DFT results

PBEsol ΔSCF on r2SCAN+rVV10 geometries run on clean (1̄11)-oriented monoclinic ZrO₂ surface, surface Zr atom (bonded to 5 O, and to F of the adsorbate; 0.7 Å below the adsorbate-free surface's top heavy atom) beside the adsorbed product of the step WF5* → WF4* + F* (earlier: WF6 dissociates at its bond to F), areal coverage of 0.75 per square nanometer (remark: its lab check passed, but had no case like this; the product may have lower forms; less sure for a transition metal in a compound) finished: Zr 3d5/2 binding energy shift relative to the substrate peak = 0.00 eV